Cl-doped cubic SrTiO3 (Pm-3m) with 4.17% of the O sites substituted (2.1×10²¹ cm⁻³), neutral dopants on a regular lattice, r2SCAN cell of the dopant-free crystal, SOC off
functional: TASK on r2SCAN geometries
remark: not checked against measurements; forms that distort the whole host were lower
change in energy on doping of the lowest level arising from the conduction band edge splitting: -0.002 eV
Bloch spectral weight of the lowest-lying level of the split CB edge: 53 %
ΔE of the second-lowest split CBM level (doped minus undoped): 0.167 eV
unfolded spectral weight of the second-lowest component of the split conduction band minimum: 33 %
doping-induced conduction band edge shift ΔE_c for the third split level from the bottom: 0.211 eV
spectral weight of the third-lowest level into which the conduction band edge splits: 11 %

heavily selenium-doped β-Ga2O3 (C2/m) with dopants occupying 4.17% of the gallium sites (1.6×10²¹ atoms/cm³), periodic neutral impurity centers of C_1h symmetry, 4 O in the first coordination shell, pristine r2SCAN lattice vectors, non-SOC calculation
functional: TASK on r2SCAN geometries
remark: not checked against measurements; another form is close in energy, and other methods may prefer it
minority-spin energy shift of the lowest split CBM component (doped minus undoped): -3.226 eV
spectral weight of the lowest component of the split conduction band minimum in the minority-spin channel: 11 %
ΔE on doping, 2nd-lowest split CBM level (minority spin): 0.260 eV
minority-spin spectral weight of the second-lowest CBM sublevel: 86 %

F-43m GaAs containing 3.4×10²⁰ cm⁻³ of B_Ga defects (1.56% of Ga sites), neutral dopants on a regular lattice, r2SCAN cell of the dopant-free crystal, SOC off
functional: LAK on r2SCAN geometries
remark: not checked against measurements
change in energy on doping of the lowest level arising from the conduction band edge splitting: -0.078 eV
Bloch spectral weight of the lowest-lying level of the split CB edge: 86 %
ΔE of the second-lowest split CBM level (doped minus undoped): 0.204 eV
unfolded spectral weight of the second-lowest component of the split conduction band minimum: 11 %

P-4m2 GaAlAs2 with 6.8×10²⁰ O atoms/cm³ occupying 3.12% of the As positions, ordered alloy, periodic neutral dopants, undoped r2SCAN lattice, site symmetry m, no SOC
functional: TASK on r2SCAN geometries
remark: not checked against measurements; another form is close in energy, and other methods may prefer it
doping-induced shift of the lowest sublevel of the split conduction band edge (majority spin): -1.315 eV
spectral weight of the lowest-energy component of the split conduction band edge E_c for majority-spin electrons: 9 %
doping-induced conduction band edge shift ΔE_c for the second split level from the bottom (majority spin): -0.133 eV
spectral weight of the second-lowest CBM-derived level (majority spin): 27 %
doping-induced shift of the third-lowest level into which the conduction band edge splits, majority spin: 0.098 eV
third-lowest split CB-edge level spectral weight, majority spin: 28 %

AlN (P63mc) with O on 6.25% of the N sites (3.0×10²¹ cm⁻³), periodic array of neutral dopants, at the undoped r2SCAN lattice, no spin-orbit coupling
functional: HSE06 on r2SCAN geometries
remark: not checked against measurements; its carriers are neither clearly free nor bound; the conduction band edge is ill-defined
change in energy on doping of the lowest level arising from the conduction band edge splitting: -0.914 eV
Bloch spectral weight of the lowest-lying level of the split CB edge: 68 %
ΔE of the second-lowest split CBM level (doped minus undoped): 0.492 eV
unfolded spectral weight of the second-lowest component of the split conduction band minimum: 28 %

I-substituted InGaZnO4 (R3m, 6.25% of the O sublattice, 3.1×10²¹ cm⁻³), layered crystal, Ga and Zn never sharing a layer, neutral dopant supercell, site bonded to 1 Ga and 3 Zn, cell not relaxed after doping (undoped r2SCAN lattice), no spin-orbit
functional: r²SCAN
remark: not checked against measurements; the structure may be peculiar to so small a cell; its carriers are neither clearly free nor bound; the conduction band edge is ill-defined
change in energy on doping of the lowest level arising from the conduction band edge splitting: -0.226 eV
Bloch spectral weight of the lowest-lying level of the split CB edge: 80 %
ΔE of the second-lowest split CBM level (doped minus undoped): 2.234 eV
unfolded spectral weight of the second-lowest component of the split conduction band minimum: 9 %

InGaZnO4 (R3m) with Pb on 11.1% of the Ga sites (1.4×10²¹ cm⁻³), crystal with Ga and Zn in separate layers, periodic array of neutral dopants, at the undoped r2SCAN lattice, no spin-orbit coupling
functional: HSE06 on r2SCAN geometries
remark: not checked against measurements; the conduction band edge is ill-defined
doping-induced shift of the lowest sublevel of the split conduction band edge (majority spin): -1.372 eV
spectral weight of the lowest-energy component of the split conduction band edge E_c for majority-spin electrons: 51 %
doping-induced conduction band edge shift ΔE_c for the second split level from the bottom (majority spin): 0.761 eV
spectral weight of the second-lowest CBM-derived level (majority spin): 48 %

γ-InSe (R3m) doped with Si on 6.25% of the In sites (1.1×10²¹ cm⁻³), bulk vdW solid, neutral dopant array, site coordinated by 3 Se plus 1 In in the upper half of the layer (z), undoped-host lattice parameters from r2SCAN+rVV10, site point group 3m, SOC off
functional: r2SCAN on r2SCAN+rVV10 geometries
remark: not checked against measurements; another form is close in energy, and other methods may prefer it
change in energy on doping of the lowest level arising from the conduction band edge splitting: -0.339 eV
Bloch spectral weight of the lowest-lying level of the split CB edge: 67 %
ΔE of the second-lowest split CBM level (doped minus undoped): 0.383 eV
unfolded spectral weight of the second-lowest component of the split conduction band minimum: 28 %

MoS2 (2H polytype, P63/mmc) containing 7.7×10²⁰ I atoms per cm³ on 2.08% of its S lattice sites, layered bulk, neutral dopants in a periodic supercell, undoped r2SCAN+rVV10 lattice parameters, without SOC
functional: TASK on r2SCAN+rVV10 geometries
remark: not checked against measurements; its carriers are neither clearly free nor bound; the conduction band edge is ill-defined
doping-induced shift of the lowest sublevel of the split conduction band edge (majority spin): -0.348 eV
spectral weight of the lowest-energy component of the split conduction band edge E_c for majority-spin electrons: 20 %
doping-induced conduction band edge shift ΔE_c for the second split level from the bottom (majority spin): -0.037 eV
spectral weight of the second-lowest CBM-derived level (majority spin): 71 %

F-43m AlSb containing 5.4×10²⁰ cm⁻³ of Si_Al defects (3.12% of Al sites), neutral dopant repeated periodically, cell clamped at the dopant-free r2SCAN+rVV10 lattice, SO coupling ignored
functional: LAK on r2SCAN geometries
remark: not checked against measurements; its carriers are neither clearly free nor bound; the conduction band edge is ill-defined
minority-spin energy shift of the lowest split CBM component (doped minus undoped): -0.173 eV
spectral weight of the lowest component of the split conduction band minimum in the minority-spin channel: 32 %
ΔE on doping, 2nd-lowest split CBM level (minority spin): 0.021 eV
minority-spin spectral weight of the second-lowest CBM sublevel: 60 %

MgZnO2 (Pmc21) with Hf on 12.5% of the Zn sites (2.6×10²¹ cm⁻³), ordered alloy, periodic array of neutral dopants, at the undoped r2SCAN lattice, no spin-orbit coupling
functional: r²SCAN
remark: not checked against measurements; the host is distorted throughout the cell; the conduction band edge is ill-defined
change in energy on doping of the lowest level arising from the conduction band edge splitting: -0.871 eV
Bloch spectral weight of the lowest-lying level of the split CB edge: 55 %
ΔE of the second-lowest split CBM level (doped minus undoped): 1.414 eV
unfolded spectral weight of the second-lowest component of the split conduction band minimum: 35 %

indium-doped cubic ZnS (space group F-43m), 3.12% Zn-site substitution, 8.0×10²⁰ cm⁻³, neutral dopants on a regular lattice, r2SCAN cell of the dopant-free crystal, SOC off
functional: r²SCAN
remark: not checked against measurements; its carriers are neither clearly free nor bound; the conduction band edge is ill-defined
doping-induced shift of the lowest sublevel of the split conduction band edge (majority spin): -0.439 eV
spectral weight of the lowest-energy component of the split conduction band edge E_c for majority-spin electrons: 54 %
doping-induced conduction band edge shift ΔE_c for the second split level from the bottom (majority spin): 0.296 eV
spectral weight of the second-lowest CBM-derived level (majority spin): 44 %

gallium-doped cubic ZnS (space group F-43m), 3.12% Zn-site substitution, 8.0×10²⁰ cm⁻³, neutral dopants on a regular lattice, r2SCAN cell of the dopant-free crystal, SOC off
functional: LAK on r2SCAN geometries
remark: not checked against measurements; the conduction band edge is ill-defined
doping-induced shift of the lowest sublevel of the split conduction band edge (majority spin): -0.719 eV
spectral weight of the lowest-energy component of the split conduction band edge E_c for majority-spin electrons: 31 %
doping-induced conduction band edge shift ΔE_c for the second split level from the bottom (majority spin): 0.192 eV
spectral weight of the second-lowest CBM-derived level (majority spin): 67 %

bulk BAs (F-43m) in which Be substitutes for 3.12% of the B (N_Be = 1.1×10²¹ cm⁻³), neutral dopants on a regular lattice, r2SCAN cell of the dopant-free crystal, SOC off
functional: TASK on r2SCAN geometries
remark: not checked against measurements
change in energy on doping of the lowest level arising from the conduction band edge splitting: 0.078 eV
Bloch spectral weight of the lowest-lying level of the split CB edge: 87 %
ΔE of the second-lowest split CBM level (doped minus undoped): 0.130 eV
unfolded spectral weight of the second-lowest component of the split conduction band minimum: 11 %

WS2 (2H polytype, P63/mmc) containing 7.7×10²⁰ Tc atoms per cm³ on 4.17% of its W lattice sites, bulk layered crystal, periodic neutral dopants, undoped r2SCAN+rVV10 lattice, site symmetry mm2, no SOC
functional: LAK on r2SCAN+rVV10 geometries
remark: not checked against measurements; another form is close in energy, and other methods may prefer it; the conduction band edge is ill-defined
minority-spin energy shift of the lowest split CBM component (doped minus undoped): -0.203 eV
spectral weight of the lowest component of the split conduction band minimum in the minority-spin channel: 20 %
ΔE on doping, 2nd-lowest split CBM level (minority spin): -0.082 eV
minority-spin spectral weight of the second-lowest CBM sublevel: 15 %
energy shift with doping of the third-lowest level split from the conduction band edge (minority spin): 0.007 eV
w_3 of the split conduction band minimum (minority spin): 40 %

β-Ga2O3:As (C2/m, [As] = 6.3×10²⁰ cm⁻³, on 1.67% of Ga sites), periodic neutral impurity centers of C_1h symmetry, 6 O in the first coordination shell, pristine r2SCAN lattice vectors, non-SOC calculation
functional: r²SCAN
remark: not checked against measurements; another form is close in energy, and other methods may prefer it
change in energy on doping of the lowest level arising from the conduction band edge splitting: -1.491 eV
Bloch spectral weight of the lowest-lying level of the split CB edge: 14 %
ΔE of the second-lowest split CBM level (doped minus undoped): 0.172 eV
unfolded spectral weight of the second-lowest component of the split conduction band minimum: 86 %

bulk AlSb (F-43m) in which Se substitutes for 6.25% of the Sb (N_Se = 1.1×10²¹ cm⁻³), neutral dopant repeated periodically, cell clamped at the dopant-free r2SCAN+rVV10 lattice, SO coupling ignored
functional: r²SCAN
remark: not checked against measurements
change in energy on doping of the lowest level arising from the conduction band edge splitting: -0.143 eV
Bloch spectral weight of the lowest-lying level of the split CB edge: 63 %
ΔE of the second-lowest split CBM level (doped minus undoped): 0.099 eV
unfolded spectral weight of the second-lowest component of the split conduction band minimum: 32 %

F-43m InSb containing 4.5×10²⁰ cm⁻³ of Pb_In defects (3.12% of In sites), neutral dopant repeated periodically, cell clamped at the dopant-free r2SCAN+rVV10 lattice, SO coupling ignored
functional: r²SCAN
remark: not checked against measurements; its carriers are neither clearly free nor bound; the conduction band edge is ill-defined
change in energy on doping of the lowest level arising from the conduction band edge splitting: -0.195 eV
Bloch spectral weight of the lowest-lying level of the split CB edge: 75 %
ΔE of the second-lowest split CBM level (doped minus undoped): 0.292 eV
unfolded spectral weight of the second-lowest component of the split conduction band minimum: 23 %

Si3Ge (P-4m2) with Te on 3.12% of the Ge sites (3.8×10²⁰ cm⁻³), ordered alloy, periodic array of neutral dopants, at the undoped r2SCAN lattice, no spin-orbit coupling
functional: r²SCAN
remark: not checked against measurements
change in energy on doping of the lowest level arising from the conduction band edge splitting: -0.244 eV
Bloch spectral weight of the lowest-lying level of the split CB edge: 72 %
ΔE of the second-lowest split CBM level (doped minus undoped): 0.208 eV
unfolded spectral weight of the second-lowest component of the split conduction band minimum: 21 %

InGaZnO4 (R3m) with Ce on 6.25% of the Ga sites (7.7×10²⁰ cm⁻³), crystal with Ga and Zn in separate layers, periodic array of neutral dopants, at the undoped r2SCAN lattice, no spin-orbit coupling
functional: r²SCAN
remark: not checked against measurements; its carriers are neither clearly free nor bound
doping-induced shift of the lowest sublevel of the split conduction band edge (majority spin): 0.050 eV
spectral weight of the lowest-energy component of the split conduction band edge E_c for majority-spin electrons: 86 %
doping-induced conduction band edge shift ΔE_c for the second split level from the bottom (majority spin): 0.670 eV
spectral weight of the second-lowest CBM-derived level (majority spin): 8 %

2H-WSe2 (P63/mmc) with Tc on 4.17% of the W sites (6.7×10²⁰ cm⁻³), bulk layered crystal, periodic array of neutral dopants, at the undoped r2SCAN+rVV10 lattice, site symmetry mm2, no spin-orbit coupling
functional: TASK on r2SCAN+rVV10 geometries
remark: not checked against measurements; another form is close in energy, and other methods may prefer it; the conduction band edge is ill-defined
minority-spin energy shift of the lowest split CBM component (doped minus undoped): -0.225 eV
spectral weight of the lowest component of the split conduction band minimum in the minority-spin channel: 22 %
ΔE on doping, 2nd-lowest split CBM level (minority spin): -0.050 eV
minority-spin spectral weight of the second-lowest CBM sublevel: 16 %
energy shift with doping of the third-lowest level split from the conduction band edge (minority spin): 0.017 eV
w_3 of the split conduction band minimum (minority spin): 36 %

GaAs (F-43m) with F on 6.25% of the As sites (1.4×10²¹ cm⁻³), neutral dopant superlattice, r2SCAN cell parameters of the undoped host, mm2 (C_2v) symmetry at the dopant, SOC excluded
functional: HSE06 on r2SCAN geometries
remark: not checked against measurements; the host is distorted throughout the cell
change in energy on doping of the lowest level arising from the conduction band edge splitting: 0.178 eV
Bloch spectral weight of the lowest-lying level of the split CB edge: 57 %
ΔE of the second-lowest split CBM level (doped minus undoped): 0.650 eV
unfolded spectral weight of the second-lowest component of the split conduction band minimum: 11 %

bulk AlAs (F-43m) in which Se substitutes for 6.25% of the As (N_Se = 1.4×10²¹ cm⁻³), neutral dopants on a regular lattice, r2SCAN cell of the dopant-free crystal, SOC off
functional: LAK on r2SCAN geometries
remark: not checked against measurements
change in energy on doping of the lowest level arising from the conduction band edge splitting: -0.198 eV
Bloch spectral weight of the lowest-lying level of the split CB edge: 32 %
ΔE of the second-lowest split CBM level (doped minus undoped): 0.007 eV
unfolded spectral weight of the second-lowest component of the split conduction band minimum: 67 %

F-43m 3C-SiC with 1.56% O occupancy of the Si site (7.6×10²⁰ cm⁻³), neutral dopant superlattice, r2SCAN cell parameters of the undoped host, mm2 (C_2v) symmetry at the dopant, SOC excluded
functional: LAK on r2SCAN geometries
remark: not checked against measurements
doping-induced shift of the lowest sublevel of the split conduction band edge (majority spin): 0.069 eV
spectral weight of the lowest-energy component of the split conduction band edge E_c for majority-spin electrons: 65 %
doping-induced conduction band edge shift ΔE_c for the second split level from the bottom (majority spin): 0.143 eV
spectral weight of the second-lowest CBM-derived level (majority spin): 30 %